Relaxed structures from a DFT study of interstitial Na at the Si core of the Lomer edge dislocation in SiC (F-43m)

They can include metastable forms and reference structures, such as a clean host or a free molecule. Learned potentials proposed many of the starting structures, and made any amorphous part.

The defect in the dipole's cell (C280NaSi280, charge -3), relaxed in r2SCAN:
561
Lattice="15.3561 -15.482 -1.5404 15.3562 15.482 1.5401 0 0 12.3218" pbc="T T T"
Si 15.307 -13.816 0
C 16.955 -12.719 0.002
C 13.907 -12.65 0.001
Si 15.741 -9.395 0.003
Si 18.812 -9.427 0.008
Si 12.731 -9.32 0.001
Si 9.721 -9.208 0
C 14.269 -8.266 0.002
C 17.301 -8.3 0.006
C 20.401 -8.322 0.017
C 8.179 -8.194 0
C 11.263 -8.209 0.001
Si 6.652 -5.152 0
Si 9.733 -5.162 0.001
Si 12.755 -5.085 0.003
Si 15.758 -5.007 0.006
Si 18.836 -4.957 0.005
Si 21.967 -4.882 0.004
Si 25.114 -4.881 0.001
C 8.197 -4.171 0
C 11.215 -4.074 0.005
C 5.188 -4.041 -0.002
C 14.197 -3.937 0.008
C 17.243 -3.881 0.005
C 20.352 -3.796 0.003
C 26.745 -3.787 0
C 23.546 -3.691 0.001
Si 9.447 -1.072 0.02
Si 7.066 -0.991 -0.004
Si 12.347 -0.765 0.033
Si 4.18 -0.652 0
Si 15.362 -0.66 0.036
Si 1.119 -0.576 0.002
Si 18.394 -0.538 0
Si 28.726 -0.515 0
Si 21.56 -0.376 0
Si 25.532 -0.368 -0.001
C 10.681 0.293 0.03
C 13.773 0.374 0.094
C 15.064 -14.901 1.542
Si 14.07 -11.564 1.541
Si 17.119 -11.627 1.542
C 18.75 -10.554 1.543
C 15.657 -10.489 1.542
C 12.67 -10.375 1.541
Si 8.182 -7.182 1.54
Si 11.271 -7.189 1.541
Si 14.292 -7.201 1.543
Si 17.33 -7.193 1.546
Si 20.427 -7.188 1.549
Si 23.532 -7.193 1.547
C 6.638 -6.17 1.54
C 9.731 -6.178 1.541
C 12.78 -6.129 1.544
C 15.794 -6.095 1.546
C 18.866 -6.073 1.548
C 21.983 -6.026 1.547
Si 8.199 -3.166 1.54
Si 5.264 -2.992 1.536
Si 20.269 -2.669 1.542
Si 26.828 -2.663 1.539
Si 23.542 -2.534 1.54
C 6.796 -2.021 1.53
C 3.935 -1.744 1.54
C 18.589 -1.628 1.543
C 28.524 -1.608 1.54
C 21.786 -1.484 1.541
C 25.313 -1.477 1.539
Si 10.222 1.412 1.518
Si 6.229 1.465 1.534
Si 3.04 1.61 1.54
Si 13.377 1.561 1.537
Si 16.426 1.646 1.535
Si 19.435 1.754 1.539
Si 27.644 1.759 1.54
Si 22.248 2.081 1.539
Si 24.827 2.084 1.539
C 8.114 2.433 1.512
C 4.758 2.671 1.54
C 11.609 2.664 1.523
C 14.773 2.749 1.54
C 17.815 2.825 1.54
C 20.697 3.047 1.541
C 26.379 3.049 1.54
C 23.537 3.321 1.54
Si 9.703 5.969 1.547
Si 12.882 6.044 1.538
Si 15.963 6.077 1.535
Si 18.98 6.16 1.54
Si 21.992 6.274 1.54
C 11.278 7.135 1.543
C 14.406 7.18 1.541
C 17.443 7.216 1.538
C 20.452 7.276 1.54
Si 18.999 10.423 1.539
Si 12.902 10.533 1.54
Si 15.995 10.498 1.54
C 14.513 11.627 1.541
C 17.569 11.585 1.541
Si 11.158 -3.043 1.553
Si 14.092 -2.864 1.557
Si 17.135 -2.787 1.552
C 9.637 -2.066 1.556
C 12.505 -1.825 1.571
C 15.529 -1.731 1.565
Si 6.578 5.993 1.558
C 8.157 7.142 1.556
Si 15.312 -13.816 3.082
C 16.964 -12.72 3.083
C 13.911 -12.65 3.082
Si 15.748 -9.399 3.082
Si 18.827 -9.438 3.083
Si 12.734 -9.322 3.081
Si 9.721 -9.209 3.08
C 14.274 -8.271 3.081
C 17.312 -8.308 3.082
C 20.426 -8.346 3.082
C 8.179 -8.195 3.08
C 11.264 -8.211 3.08
Si 6.648 -5.153 3.08
Si 9.725 -5.165 3.083
Si 12.747 -5.088 3.086
Si 15.751 -5.007 3.087
Si 18.831 -4.954 3.086
Si 21.965 -4.877 3.082
Si 25.115 -4.879 3.08
C 8.19 -4.171 3.08
C 11.205 -4.08 3.089
C 5.184 -4.042 3.078
C 14.186 -3.939 3.093
C 17.235 -3.881 3.089
C 20.346 -3.792 3.083
C 26.745 -3.786 3.08
C 23.545 -3.689 3.081
Si 7.051 -1.015 3.081
Si 9.357 -1.037 3.085
Si 4.182 -0.661 3.081
Si 12.229 -0.703 3.084
Si 1.124 -0.576 3.081
Si 15.276 -0.611 3.081
Si 18.365 -0.532 3.08
Si 28.729 -0.514 3.08
Si 21.552 -0.375 3.08
Si 25.532 -0.369 3.079
C 5.898 0.392 3.08
C 10.505 0.367 3.081
C 2.796 0.524 3.082
C 13.593 0.497 3.087
C 16.673 0.566 3.081
C 19.761 0.672 3.081
C 27.324 0.677 3.081
C 22.721 1.067 3.08
C 24.359 1.069 3.079
Si 8.173 3.583 3.068
Si 4.901 3.774 3.081
Si 11.462 3.761 3.074
Si 14.599 3.843 3.078
Si 17.646 3.909 3.08
Si 20.598 4.095 3.081
Si 26.472 4.099 3.08
Si 23.534 4.285 3.08
C 6.58 4.8 3.083
C 9.764 4.785 3.078
C 12.964 4.923 3.08
C 16.058 4.991 3.08
C 19.044 5.107 3.081
C 22.004 5.269 3.08
C 25.065 5.269 3.08
Si 11.284 8.28 3.081
Si 14.397 8.29 3.08
Si 17.436 8.288 3.079
Si 20.453 8.299 3.08
C 12.858 9.41 3.081
C 15.939 9.405 3.08
C 18.951 9.372 3.079
C 9.737 9.453 3.083
Si 14.632 12.728 3.081
Si 17.693 12.672 3.081
C 16.265 13.818 3.081
C 15.063 -14.901 4.622
Si 14.069 -11.564 4.622
Si 17.119 -11.627 4.623
C 18.75 -10.554 4.623
C 15.657 -10.489 4.622
C 12.67 -10.375 4.621
Si 8.179 -7.184 4.621
Si 11.268 -7.192 4.621
Si 14.291 -7.205 4.621
Si 17.33 -7.196 4.62
Si 20.427 -7.19 4.615
Si 23.532 -7.193 4.615
C 6.636 -6.17 4.622
C 9.727 -6.182 4.621
C 12.778 -6.136 4.621
C 15.794 -6.1 4.62
C 18.868 -6.077 4.617
C 21.982 -6.027 4.616
Si 8.192 -3.165 4.622
Si 5.256 -2.999 4.622
Si 11.137 -3.028 4.621
Si 14.063 -2.842 4.621
Si 17.114 -2.77 4.621
Si 20.261 -2.667 4.621
Si 26.827 -2.663 4.62
Si 23.54 -2.534 4.62
C 9.617 -2.053 4.621
C 6.78 -2.033 4.622
C 12.466 -1.784 4.621
C 3.932 -1.746 4.622
C 15.485 -1.692 4.621
C 18.574 -1.621 4.621
C 28.524 -1.607 4.621
C 21.779 -1.482 4.62
C 25.312 -1.477 4.62
Si 10.155 1.435 4.622
Si 6.239 1.452 4.623
Si 3.049 1.608 4.623
Si 13.327 1.59 4.621
Si 16.412 1.656 4.622
Si 19.43 1.756 4.621
Si 27.646 1.76 4.621
Si 22.247 2.082 4.62
Si 24.827 2.084 4.62
C 8.174 2.415 4.622
C 4.775 2.664 4.623
C 11.598 2.657 4.621
C 14.76 2.752 4.621
C 17.81 2.826 4.621
C 20.695 3.047 4.621
C 26.38 3.049 4.62
C 23.537 3.321 4.62
Si 9.741 5.943 4.622
Si 6.615 5.954 4.622
Si 12.892 6.039 4.621
Si 15.973 6.085 4.621
Si 18.983 6.162 4.621
Si 21.993 6.274 4.62
C 8.181 7.117 4.622
C 11.291 7.129 4.621
C 14.411 7.18 4.621
C 17.449 7.221 4.621
C 20.454 7.278 4.621
Si 18.996 10.422 4.62
Si 12.903 10.534 4.621
Si 15.995 10.498 4.621
C 14.513 11.626 4.621
C 17.567 11.584 4.621
C 20.402 -8.323 6.148
C 14.186 -3.94 6.149
Si 15.307 -13.816 6.163
C 16.955 -12.72 6.164
C 13.907 -12.65 6.163
Si 15.74 -9.397 6.162
Si 18.812 -9.429 6.158
Si 12.73 -9.321 6.161
Si 9.719 -9.209 6.161
C 14.269 -8.27 6.161
C 17.301 -8.302 6.159
C 8.177 -8.195 6.162
C 11.261 -8.211 6.161
Si 6.648 -5.153 6.163
Si 9.725 -5.165 6.159
Si 12.747 -5.088 6.156
Si 15.752 -5.009 6.155
Si 18.832 -4.958 6.155
Si 21.965 -4.881 6.158
Si 25.113 -4.881 6.159
C 8.19 -4.171 6.162
C 11.205 -4.08 6.153
C 5.184 -4.042 6.166
C 17.237 -3.883 6.152
C 20.347 -3.795 6.159
C 26.744 -3.787 6.16
C 23.543 -3.691 6.159
Si 7.051 -1.015 6.163
Si 9.358 -1.037 6.158
Si 4.182 -0.661 6.164
Si 12.231 -0.704 6.158
Si 1.124 -0.576 6.162
Si 15.276 -0.612 6.162
Si 18.366 -0.532 6.163
Si 28.729 -0.514 6.161
Si 21.551 -0.375 6.161
Si 25.531 -0.369 6.16
C 5.899 0.392 6.167
C 10.506 0.367 6.162
C 2.796 0.524 6.164
C 13.594 0.496 6.154
C 16.673 0.565 6.162
C 19.761 0.672 6.161
C 27.324 0.677 6.162
C 22.721 1.067 6.16
C 24.359 1.069 6.16
Si 8.173 3.583 6.176
Si 4.901 3.774 6.165
Si 11.463 3.761 6.168
Si 14.599 3.842 6.164
Si 17.646 3.909 6.163
Si 20.598 4.095 6.161
Si 26.471 4.099 6.161
Si 23.534 4.285 6.161
C 6.58 4.8 6.162
C 9.764 4.785 6.165
C 12.964 4.923 6.163
C 16.058 4.991 6.162
C 19.044 5.107 6.162
C 22.004 5.269 6.161
C 25.065 5.269 6.161
Si 11.284 8.28 6.161
Si 14.397 8.29 6.162
Si 17.436 8.288 6.163
Si 20.451 8.299 6.162
C 12.857 9.41 6.16
C 15.939 9.405 6.162
C 18.951 9.373 6.163
C 9.737 9.453 6.158
Si 14.632 12.728 6.161
Si 17.691 12.671 6.162
C 16.265 13.818 6.162
C 15.055 -14.903 7.703
Si 14.059 -11.563 7.703
Si 17.096 -11.624 7.705
C 15.641 -10.484 7.702
C 18.713 -10.537 7.698
C 12.663 -10.373 7.702
Si 8.181 -7.182 7.702
Si 11.269 -7.189 7.701
Si 14.289 -7.201 7.7
Si 17.325 -7.193 7.7
Si 20.421 -7.188 7.697
Si 23.525 -7.193 7.698
C 6.636 -6.17 7.703
C 9.73 -6.178 7.701
C 12.778 -6.129 7.699
C 15.792 -6.094 7.698
C 18.863 -6.074 7.698
C 21.978 -6.028 7.699
Si 8.2 -3.167 7.703
Si 5.264 -2.991 7.708
Si 11.159 -3.044 7.689
Si 14.094 -2.865 7.685
Si 17.137 -2.789 7.69
Si 20.269 -2.67 7.7
Si 26.827 -2.664 7.7
Si 23.541 -2.535 7.7
C 9.638 -2.067 7.687
C 6.796 -2.021 7.714
C 12.506 -1.826 7.671
C 3.935 -1.744 7.705
C 15.531 -1.733 7.677
C 18.591 -1.63 7.699
C 28.523 -1.608 7.701
C 21.786 -1.485 7.7
C 25.312 -1.478 7.7
Si 10.224 1.411 7.726
Si 6.229 1.465 7.712
Si 3.04 1.61 7.706
Si 13.379 1.56 7.705
Si 16.427 1.645 7.707
Si 19.435 1.754 7.703
Si 27.644 1.759 7.702
Si 22.248 2.081 7.702
Si 24.827 2.084 7.701
C 8.113 2.433 7.732
C 4.758 2.671 7.707
C 11.611 2.664 7.721
C 14.773 2.749 7.703
C 17.815 2.825 7.702
C 20.697 3.048 7.702
C 26.379 3.049 7.701
C 23.537 3.322 7.701
Si 6.579 5.992 7.688
Si 9.704 5.968 7.696
Si 12.882 6.043 7.704
Si 15.963 6.078 7.707
Si 18.98 6.161 7.703
Si 21.991 6.274 7.702
C 8.157 7.141 7.688
C 11.278 7.135 7.699
C 14.406 7.18 7.701
C 17.443 7.216 7.705
C 20.451 7.277 7.702
Si 18.996 10.422 7.705
Si 12.901 10.533 7.701
Si 15.994 10.498 7.702
C 14.512 11.626 7.701
C 17.566 11.584 7.703
C 13.774 0.371 9.148
Si 15.287 -13.813 9.243
C 16.906 -12.718 9.244
C 13.89 -12.65 9.243
Si 15.736 -9.395 9.243
Si 18.803 -9.427 9.244
Si 12.729 -9.32 9.242
Si 9.719 -9.208 9.242
C 14.266 -8.266 9.242
C 17.295 -8.298 9.243
C 20.396 -8.324 9.243
C 8.178 -8.194 9.242
C 11.261 -8.208 9.242
Si 6.652 -5.152 9.243
Si 9.733 -5.162 9.242
Si 12.755 -5.085 9.239
Si 15.758 -5.007 9.239
Si 18.835 -4.958 9.241
Si 21.966 -4.882 9.241
Si 25.112 -4.881 9.241
C 8.197 -4.17 9.243
C 11.215 -4.074 9.238
C 5.188 -4.041 9.246
C 14.197 -3.938 9.235
C 17.243 -3.882 9.238
C 20.352 -3.797 9.241
C 26.744 -3.788 9.241
C 23.544 -3.692 9.241
Si 9.448 -1.074 9.222
Si 7.067 -0.991 9.248
Si 12.348 -0.766 9.209
Si 4.18 -0.652 9.246
Si 15.365 -0.662 9.206
Si 1.119 -0.576 9.242
Si 18.394 -0.539 9.242
Si 28.726 -0.515 9.241
Si 21.56 -0.377 9.241
Si 25.532 -0.369 9.24
C 10.682 0.291 9.212
C 2.781 0.523 9.245
C 16.731 0.544 9.238
C 19.783 0.667 9.241
C 27.32 0.676 9.242
C 22.726 1.067 9.241
C 24.361 1.07 9.241
Si 4.852 3.797 9.244
Si 11.367 3.821 9.236
Si 17.637 3.906 9.243
Si 20.594 4.095 9.242
Si 26.467 4.1 9.242
Si 23.531 4.285 9.241
C 9.68 4.836 9.22
C 6.501 4.879 9.209
C 12.933 4.93 9.239
C 16.036 4.975 9.249
C 19.037 5.104 9.243
C 22.001 5.269 9.242
C 25.061 5.27 9.241
Si 11.278 8.28 9.241
Si 14.393 8.289 9.243
Si 17.434 8.288 9.244
Si 20.451 8.299 9.243
C 12.854 9.41 9.241
C 15.937 9.404 9.242
C 18.95 9.372 9.244
C 9.732 9.453 9.24
Si 14.632 12.728 9.241
Si 17.693 12.672 9.243
C 16.264 13.818 9.242
C 5.884 0.409 9.256
Si 8.026 3.645 9.265
Si 14.562 3.82 9.251
C 15.055 -14.903 10.783
Si 14.059 -11.563 10.782
Si 17.096 -11.623 10.783
C 15.641 -10.483 10.785
C 18.713 -10.536 10.79
C 12.663 -10.372 10.783
Si 8.182 -7.181 10.782
Si 11.271 -7.188 10.782
Si 14.291 -7.199 10.783
Si 17.326 -7.192 10.785
Si 20.422 -7.188 10.787
Si 23.525 -7.193 10.786
C 6.638 -6.171 10.782
C 9.732 -6.177 10.782
C 12.78 -6.126 10.782
C 15.793 -6.092 10.784
C 18.865 -6.074 10.785
C 21.979 -6.027 10.784
Si 8.209 -3.165 10.783
Si 5.27 -2.988 10.783
Si 11.177 -3.039 10.782
Si 14.108 -2.865 10.782
Si 17.142 -2.785 10.782
Si 20.274 -2.672 10.782
Si 26.827 -2.664 10.781
Si 23.543 -2.535 10.781
C 9.651 -2.066 10.783
C 6.808 -2.019 10.783
C 12.53 -1.818 10.782
C 3.938 -1.743 10.783
C 15.537 -1.719 10.782
C 18.601 -1.633 10.782
C 28.524 -1.608 10.781
C 21.79 -1.486 10.781
C 25.313 -1.478 10.781
Na 8.788 0.939 10.778
Si 11.268 1.164 10.782
Si 13.566 1.262 10.781
Si 2.985 1.622 10.784
Si 6.092 1.579 10.784
Si 16.45 1.619 10.782
Si 19.439 1.749 10.782
Si 27.636 1.76 10.782
Si 22.247 2.08 10.781
Si 24.824 2.085 10.781
C 4.611 2.689 10.785
C 7.593 2.707 10.784
C 14.737 2.694 10.782
C 17.816 2.822 10.782
C 11.277 2.917 10.784
C 20.696 3.047 10.782
C 26.373 3.051 10.782
C 23.534 3.322 10.781
Si 6.568 5.987 10.783
Si 9.698 5.964 10.783
Si 12.872 6.04 10.782
Si 15.959 6.077 10.782
Si 18.978 6.16 10.782
Si 21.99 6.274 10.782
C 8.151 7.138 10.783
C 11.272 7.136 10.782
C 14.4 7.179 10.782
C 17.44 7.215 10.783
C 20.45 7.276 10.783
Si 18.998 10.424 10.784
Si 12.901 10.533 10.781
Si 15.995 10.498 10.782
C 14.513 11.626 10.782
C 17.568 11.585 10.783
C 5.883 0.408 12.312
C 2.781 0.523 12.323
C 16.73 0.544 12.326
C 19.783 0.667 12.323
C 27.32 0.676 12.323
C 22.726 1.067 12.321
C 24.361 1.07 12.321
Si 8.026 3.646 12.301
Si 4.852 3.798 12.325
Si 11.367 3.822 12.33
Si 14.561 3.82 12.313
Si 17.637 3.906 12.321
Si 20.594 4.095 12.322
Si 26.467 4.1 12.322
Si 23.531 4.285 12.321
C 9.68 4.837 12.346
C 12.933 4.931 12.325
C 16.035 4.975 12.315
C 19.038 5.104 12.322
C 22.001 5.269 12.322
C 25.062 5.27 12.322
Si 11.279 8.28 12.322
Si 14.393 8.289 12.321
Si 17.435 8.288 12.321
Si 20.452 8.299 12.322
C 12.855 9.41 12.322
C 15.938 9.404 12.322
C 18.951 9.371 12.322
C 9.733 9.453 12.323
Si 14.632 12.729 12.322
Si 17.695 12.673 12.323
C 16.265 13.818 12.323
C 6.501 4.879 12.358
